Simulation summary

formula & space group & method & elastic Debye temperature [K] \\
\hline
CdPbTe₂ & P4/mmm & SG4 & 180.3 \\
CoPdSn₂ & P3̄m1 & vdW-DF & 241.5 \\